Simulation summary

Task: estimate the PBEsol (partly with r2SCAN force constants) + T-matrix and Boltzmann transport result for a vacancy on P's site in zinc-blende AlP in F-43m (charge +1, no free-carrier scattering, 1e20 defects/cm³) (remark: the same calculation in r2SCAN missed its lab check on dopants that give free carriers; the defect's scattering is probably a little low; a lower structure may have been missed; this charge state may not be the stable one; rough, as an atom is too loosely held to be harmonic).
Answer: lattice thermal conductivity reduction at 300 K 65 % and increase in inverse thermal conductivity at 300 K 23 m K/kW

Task: estimate the r2SCAN+rVV10 result for the band of the bend of OH bonded to Si (mixed with the Si-O stretch of OH bonded to Si; motion of the slab's own bonds; the lower in wavenumber of 2 such; one mode per cell) at the reacting site before the step O-H* + SiH2I2 → O-SiH2I* + HI on OH-terminated amorphous SiO$_{2}$ (4.1 OH nm⁻²) (cell area 1.5 nm²) (remark: such values missed their lab check in r2SCAN+rVV10; one small patch, and a learned potential made the glass; less sure, as it couples to atoms that were held).
Answer: harmonic frequency 830 cm-1

Task: estimate the HSE06 + transition-state theory with r2SCAN prefactors result for V_O in a-In-Ga-O (In:Ga = 2:1) (mean over samples) (remark: a learned potential made the glass; not checked against measurements).
Answer: log10 of the effective defect diffusivity in cm²/s at 100 °C, Fermi level at the conduction band minimum, including trapping at charge 0 -18.8, log10 of the effective defect diffusivity in cm²/s at 200 °C, Fermi level at the conduction band minimum, including trapping at charge 0 -15.0, log10 of the effective defect diffusivity in cm²/s at 300 °C, Fermi level at the conduction band minimum, including trapping at charge 0 -12.6 and log10 of the effective defect diffusivity in cm²/s at 400 °C, Fermi level at the conduction band minimum, including trapping at charge 0 -10.9

Q: What does ωB97M-V//PBE0-D3(BJ) give for the gas-phase reaction ZrCl3(NHEt) → ZrHCl3 + HN=CHMe (remark: not checked against measurements; the saddle lies below the separated products)?
A: The ΔH‡_298K for a single step is 158.8 kJ mol⁻¹, the one-step free-energy barrier, ΔG‡, at T = 298 K and p = 1 bar is 163 kJ mol⁻¹, the one-step free-energy barrier, ΔG‡, at T = 500 K and p = 1 bar is 165 kJ mol⁻¹ and the one-step free-energy barrier, ΔG‡, at T = 700 K and p = 1 bar is 166 kJ mol⁻¹.